Task: estimate the PBEsol (partly with r2SCAN force constants) + T-matrix and Boltzmann transport result for tin replacing gallium in ZB GaAs (1×10²⁰ cm⁻³ of defects in the +1 charge state, neglecting phonon-carrier scattering) (remark: the same calculation in r2SCAN missed its lab check on dopants that give free carriers).
Answer: lattice thermal conductivity at 300 K (with only the defect's mass change) 30.3 W/(m K)

Task: estimate the r2SCAN ΔSCF on r2SCAN+rVV10 geometries result for a Si atom (bonded to 4 Cl) of intact adsorbed SiCl4 on bare Mo(110) (coverage 0.89 per nm²) (remark: its lab check passed, but had no case like this; at best metastable, as a reacted form is lower).
Answer: core-level Si 2p3/2 binding energy (from the Fermi level, calibrated to one measured line) 103.28 eV

Task: estimate the PBEsol result for Pca2₁ ZrO2 with 6.25% Sc on cation sites, compensated by vacancies on 1.56% of O sites ((111)-oriented film, ε = +3% (biaxial), one Zr30Sc2O63 special quasirandom structure, monodomain, x1 along the long cell axis, x3 along P referenced to fluorite) (remark: not checked against measurements; the polar phase is strongly distorted).
Answer: piezoelectric constant d33,f of a clamped film (along its normal) 9.43 pm/V

Task: estimate the r2SCAN on HSE06 geometries result for phosphorus replacing oxygen in α-quartz SiO2 (charge 0, spin 1/2, about C1 symmetry, nucleus: P with 2 Si at 2.16 to 2.17 Å, part of the defect and with the most spin) (remark: the isotropic part lacks core polarization).
Answer: isotropic ³¹P hyperfine coupling a 241 MHz and axial ³¹P hyperfine coupling b (A∥ = a + 2b) 278 MHz

Task: estimate the HSE06 ΔSCF on r2SCAN geometries result for a Zn atom (neighbours O at 1.92, 2.00 and 2.08 Å; H at 1.69 Å; nearest metal Ga at 2.99 Å; 1.69 Å from the defect) at an O vacancy holding two H (charge 0; as two H on metals; the missing O was bonded to 1 Ga and 2 Zn; nearest metals Zn at 1.5 Å, Zn at 2.7 Å, Zn at 2.8 Å, Zn at 3.5 Å and Ga at 3.5 Å) in InGaZnO4 (amorphous) (remark: not checked against measurements; a learned potential made the glass; the structure isn't a minimum in HSE06; includes a lasting rearrangement of the glass).
Answer: core-level Zn 2p binding-energy shift (relative to its element's mean in the defect-free film) 0.13 eV

Q: What does HSE06 give for N on C's site next to a vacancy of Si in 3C-SiC (F-43m) (3C polytype, charge 0, spin 3/2, about C3v symmetry, nucleus: C with 3 Si at 1.84 Å, with the most spin, mean of 3 alike) (remark: a state with opposed spins is lower; not HSE06's ground state)?
A: The isotropic ¹³C hyperfine coupling a is 35.8 MHz, the axial ¹³C hyperfine coupling b (A∥ = a + 2b) is 21.5 MHz, the net spin on the atom (in its Voronoi cell) is 0.766 electrons, the net s spin on the atom (in its PAW sphere) is 0.028 electrons and the net p spin on the atom (in its PAW sphere) is 0.366 electrons.

Q: What does HISS give for molybdenum replacing hafnium in baddeleyite-type HfO2 (net spin moment: 1 μB for charge +1, 2 μB for charge 0) (remark: such values missed their lab check)?
A: The vertical emission energy if radiative (electron capture at charge +1) is 2.56 eV and the vertical photoionization energy (electron release from charge 0) is 4.76 eV.

Q: What does HSE06 on r2SCAN geometries give for an O atom (bonded to 2 Ga and 1 Zn; 3.52 Å from the defect) at interstitial H (charge -1; as a hydroxyl; nearest metals Zn at 2.5 Å, Ga at 2.5 Å, In at 2.7 Å, Ga at 2.8 Å and Ga at 2.8 Å) in non-crystalline In–Ga–Zn oxide with [In]:[Ga]:[Zn] = 2:2:1 (remark: such values missed their lab check; a learned potential made the glass; metals trap two of the electrons, and in HSE06 such forms are almost never as stable as charge +1)?
A: The quadrupole coupling C_Q of ¹⁷O is 4.90 MHz.

Q: What does rev-vdW-DF2 give for Al(CH3) adsorbed on Al/Co-terminated CoAl(110) (supercell area of 0.91 nm²) (remark: not checked against measurements; the program warned about an electronic state)?
A: The mean formation energy per adsorbate (5.5 per nm², against Al(s), CH4(g) and H2(g)) is -1.00 eV.

Q: What does r2SCAN ΔSCF on r2SCAN+rVV10 geometries give for a surface Al atom (bonded to H and 3 O; level with the adsorbate-free surface's top heavy atom) beside reacted SiH4 (split into SiH3 (on O) and H (on Al)) on bare amorphous Al2O3 (coverage 0.90 per nm²) (remark: its lab check passed, but had no case like this; one small patch, and a learned potential made the glass; its calibration, in a metal, may not carry over; other products may be lower)?
A: The core-level Al 2p3/2 binding energy (from the vacuum level of the adsorbate-free surface, calibrated to one measured line) is 79.29 eV.

Q: What does PBEsol give for interstitial O in AuAl (P21/m) (cell with β = 92°) (remark: not checked against measurements; a host atom left its site as it relaxed)?
A: The formation energy relative to that of O's most stable site (extreme Au-rich limit, where a native defect costs no energy) is 0.46 eV, the formation energy relative to that of O's most stable site (extreme Al-rich limit, where a native defect costs no energy) is 1.42 eV and the formation energy relative to that of O's most stable site (chemical potentials midway between their two extremes) is 0.94 eV.

Task: estimate the RPBE//r2SCAN+rVV10 result for the hydroxylated monoclinic ZrO2(-111) surface bearing 4.5 bridging OH/nm², after 3.0 OH/nm² were substituted by Br (1.33 nm² supercell).
Answer: shift of the vacuum level from the unmodified surface (against the potential deep in the slab) 1.23 eV

Q: What does r2SCAN ΔSCF on r2SCAN+rVV10 geometries give for an F atom (bonded to Si; one of 2 alike) of intact adsorbed SiF2 on Ir(111) (clean surface) (adsorption density 0.98 nm⁻²) (remark: its lab check passed, but had no case like this)?
A: The core-level F 1s binding energy (from the Fermi level, calibrated to one measured line) is 685.00 eV.

Task: estimate the a collision-limit estimate on ωB97M-V//PBE0-D3(BJ) result for the gas-phase reaction Ru(CO)4(py) → Ru(CO)4 + pyridine (py: pyridine) (remark: not checked against measurements).
Answer: log10 of an upper bound on the high-pressure rate constant in s⁻¹ (200 °C) 7.0, log10 of an upper bound on the high-pressure rate constant in s⁻¹ (300 °C) 9.0 and log10 of an upper bound on the high-pressure rate constant in s⁻¹ (400 °C) 10.4

Q: What does PBE0-D3(BJ) give for the gas-phase reaction La(C5Me5)3 → La(C5Me5)2 + C5Me5?
A: The shortest La-C distance to the leaving ligand in the reactant is 2.873 Å, the longest La-C distance to the leaving ligand in the reactant is 2.935 Å, the total Wiberg-Mayer bond order to the leaving ligand is 0.99, the Bader charge on the leaving ligand in the reactant is -0.62 e and the electronic dissociation energy to unrelaxed fragments is 404 kJ/mol.

Task: estimate the harmonic transition-state theory on optB88-vdW//rev-vdW-DF2 result for the reaction Ni(C2H4)Cl* → NiCl* + C2H4* on Al/Ni-terminated NiAl(110) (remark: the same calculation in rev-vdW-DF2 missed its lab check on barriers; only an estimate, as no saddle converged).
Answer: log10 of the forward rate constant in s⁻¹ (200 °C) 5.0, log10 of the forward rate constant in s⁻¹ (300 °C) 6.6, log10 of the forward rate constant in s⁻¹ (400 °C) 7.8 and log10 of the backward rate constant in s⁻¹ (300 °C, per site at unit coverages) 13.0

Q: What does r2SCAN-D4//ωB97X-D3(BJ) give for the gas-phase dissociative electron attachment e⁻ + ZnMe(NMe2) → ZnMe + NMe2⁻ (remark: not checked against measurements)?
A: The thermochemical threshold energy at 0 K is 2.35 eV.

Q: What does r2SCAN+rVV10 give for TiO2:Al,Sb (α-PbO2 type, 2 Al_Ti + 2 Sb_Ti per 8 f.u.) (lowest-energy configuration found, zero stress) (remark: this method missed its lab check; these methods wrongly put other TiO2 phases below rutile; the α-PbO2-type cell's phonons weren't tested)?
A: The energy relative to the rutile phase is 36.1 meV per formula unit.

Q: What does HSE06 on r2SCAN+rVV10 geometries give for yttrium- and scandium-doped Pca2_1 ZrO2 with the two dopants on 3.12% and 3.12% of the cation sites respectively and 1.56% of the O sites vacant for charge compensation (zero stress, single Zr30YScO63 SQS, homogeneous polarization switching via the tetragonal phase) (remark: not checked against measurements)?
A: The switching barrier is 31.5 meV per formula unit.

Task: estimate the r2SCAN result for the arsenic–vacancy pair (E center) in diamond cubic Si (net spin moment: 0 μB for charge +1, 1 μB for charge 0) (remark: such energies were too low in their lab check).
Answer: vertical emission energy if radiative (electron capture at charge +1) 0.57 eV and vertical photoionization energy (hole release from charge +1) 0.20 eV

Task: estimate the RPBE on rescaled rev-vdW-DF2 geometries result for out-diffusion of carbon at the (110) face of niobium (from the preferred subsurface site in the top 2.15 Å to the preferred adsorption site, at 1.6 C atoms per nm²).
Answer: overall barrier (without zero-point energy) 1.13 eV

Task: estimate the rev-vdW-DF2//r2SCAN+rVV10 result for the reaction N-WF5* + NH3 → N-WF4(NH2)* + HF (co-reactant's ligand exchange; following N-H* + WF6 → N-WF5* + HF; the grafted W is bonded to one N of the surface; one surface proton has also moved) on β-Si3N4(0001) with 6.0 NH2 and 6.0 NH per nm² (1.50 nm² cell) (remark: r2SCAN+rVV10 missed its lab check on barriers).
Answer: activation barrier (from the adsorbed state) 0.74 eV, transition-state energy (relative to the separated reactants) 0.36 eV, reverse barrier (from the adsorbed products) 0.24 eV and overall barrier (largest rise from any state to a later one, desorption included) 1.03 eV

Task: estimate the r2SCAN result for Si-doped Σ7 (0001) twist grain boundary in hcp Ru (solute concentration at the boundary of 1 atom/1.33 nm²) (remark: only its sign was checked against measurements).
Answer: Rice-Wang change in the work of separation per solute atom (negative if embrittling) (solute at its most stable site on either fracture surface) -0.57 eV and change in the work of separation per area (solute at its most stable site on either fracture surface) -0.07 J/m²

Task: estimate the r2SCAN result for interfacial Si in the Cu(111)/Si3N4(0001) coincidence interface (beta polymorph of Si3N4) (solute occupying the most compressed Cu site, one per 0.50 nm², surface cells matched 9:1, rotated by 0°, Si3N4 strained -0.3% and -0.3%) (remark: not checked against measurements; an idealized interface, with no sites tried inside the Si3N4).
Answer: segregation energy from a substitutional site in bulk Cu (negative if bound) -0.04 eV

Task: estimate the ωB97M-V/SMD//B3LYP-D4 result for the second transition state in the aqueous cleavage of the Si-Si bond of SiH2-SiH2 in the ring SiH2(SiH2)5 (a cluster model of amorphous silicon) by water (3 further explicit waters, in pure water, associative path; at this point: Si-Si breaks).
Answer: Si-Si Wiberg bond order (bond to the leaving group) 0.52, intrinsic atomic orbital charge on the central Si 0.68 e and intrinsic atomic orbital charge on the leaving Si -0.12 e

Task: estimate the r2SCAN + SOC + Boltzmann transport with a constant mean free path result for Y5Ir3 (P63/mcm) (r2SCAN structure) (remark: the same calculation in r2SCAN missed its lab check; the structure isn't fully relaxed; the mean Hall coefficient's sign depends on the scattering that is assumed).
Answer: apparent carrier density from the size of the mean Hall coefficient at 295 K 1.21 ×10²² cm⁻³ and Hall mobility at 295 K per nm of mean free path 1.29 cm²/(V s)

Q: What does harmonic transition-state theory on RPBE//rev-vdW-DF2 give for the reaction TiF2* → TiF* + F* on Si-terminated C54-TiSi2(111)?
A: The log10 of the forward rate constant in s⁻¹ (200 °C) is 8.5, the log10 of the forward rate constant in s⁻¹ (300 °C) is 9.2, the log10 of the forward rate constant in s⁻¹ (400 °C) is 9.6 and the log10 of the backward rate constant in s⁻¹ (300 °C, per site at unit coverages) is 9.2.

Q: What does PBEsol give for TiN (Fm-3m) (under a constant hydrostatic pressure of 4 GPa, in tension along [111], other stresses relaxed, stress and strain counted from the hydrostatic state)?
A: The true tensile stress (at 15% tensile strain) is 60.7 GPa.

Q: What does HSE06 give for an O vacancy with 2 N in place of 2 O beside it near the interface of amorphous SiO2 on amorphous InGaZnO4 (model 2) (1.3 Å into the amorphous InGaZnO4 from interface 2) (remark: one site in one model; a nearby site is lower; a lower state of another sort isn't counted; the defect moves or rebonds away from this site; includes a wider rearrangement of the stack; an unsure charge correction; this method missed its lab check)?
A: The transition level above valence band of amorphous InGaZnO4 (+3/0) is 1.52 eV.

Task: estimate the PBEsol result for wurtzite GaN carrying Be on the cation sublattice at 8.33% site occupancy and O on the anion sublattice at 8.33% site occupancy (relaxed lattice parameters and positions (zero stress), one Ga44Be4N44O4 SQS, no configurational averaging) (remark: not checked against measurements).
Answer: static permittivity perpendicular to c (at fixed strain) 10.64 and static permittivity along c (at fixed strain) 11.66

Task: estimate the PBE0-D3(BJ) result for gaseous Se(nPr)2.
Answer: Se-C distance (centre to ligand) 1.950 Å, intrinsic atomic orbital charge on the central Se 0.11 e and Bader charge on the central Se 0.14 e

Q: What does PBE0-D3(BJ)/SMD//B3LYP-D4 with no outer waters give for the [Ga(OH)2(H2O)4]⁺(aq) → [Ga(OH)2(H2O)3]⁺(aq) step (octahedral → TBP, both in the singlet state) (balanced with H2O(l)) (remark: not checked against measurements)?
A: The standard Gibbs energy change at 25 °C is -4.4 kJ/mol.